DFT results

formula, case, functional, remark, oxygen-17 quadrupolar coupling C_Q [MHz]
amorphous InGaZnO4, "O atom (bonded to 2 In and 1 Ga; 2.21 Å from the defect) at an O vacancy holding two H (charge 0; as two H on metals; the missing O was bonded to 3 In and 1 Zn; nearest metals In at 1.8 Å, Zn at 2.0 Å, In at 2.2 Å, In at 2.6 Å and Ga at 3.5 Å)", LAK on r2SCAN geometries, such values missed their lab check; a learned potential made the glass; includes a lasting rearrangement of the glass, 6.06